Computed values

We ran r²SCAN on TiC2O6(001) in No. 14 (terminated by a half-occupied layer of O over Ti, from the bulk band edges) and found that its ionization potential is 9.0 eV.
When AgAs2F12(2-10) in No. 2 (terminated by 2 F (out of AgAs2F12) over AgAs2F10 (out of AgAs2F12) and AgAs2F12, from the bulk band edges) is calculated with r2SCAN+rVV10, the ionization potential is 9.9 eV.
We ran r2SCAN+U on Fe2O9S2(10-1) in No. 12 (terminated by O over FeO2, from the bulk band edges) and found that its ionization potential is 7.9 eV.
We ran HSE on Sm3RbF10(111) in No. 225 (terminated by 3 F over 3 F and RbSm3, from the bulk band edges) (remark: 4f levels left out) and found that its ionization potential is 9.8 eV.
When Al2Ca3O6(101) in No. 139 (terminated by AlO over O, from the bulk band edges) is calculated with r²SCAN, the ionization potential is 4.7 eV.
When CdAg2GeTeSe3(110) in No. 8 (terminated by a half-occupied layer of Cd over Se, from the bulk band edges) is calculated with HSE, the ionization potential is 5.8 eV.
We ran HSE on the (021) surface of Ca2PN3 in Cmce (ending in Ca over N, Ca (out of CaN), N (out of CaN), P, N and Ca, from the bulk band edges) and found that its ionization potential is 3.0 eV.
When YLuO3(110) in No. 5 (terminated by YO3 over Lu3O3, from the bulk band edges) is calculated with HSE, the ionization potential is 6.0 eV.
When Ge7Si9(10-4) in No. 1 (terminated by Ge4Si4 over Ge3Si5, from the bulk band edges) is calculated with HSE, the ionization potential is 5.0 eV.
When Y2Ge2O7(001) in No. 96 (terminated by a half-occupied layer of Y2Ge2O2 over O, from the bulk band edges) is calculated with r²SCAN, the ionization potential is 6.5 eV.
We ran HSE on the (0001) surface of BaZnO2 in P3121 (ending in half a plane of Ba over O, from the bulk band edges) and found that its ionization potential is 5.0 eV.
When monoclinic NbAlO4(010) (terminated by NbAlO4 over NbAlO4, from the bulk band edges) is calculated with HSE, the ionization potential is 9.3 eV.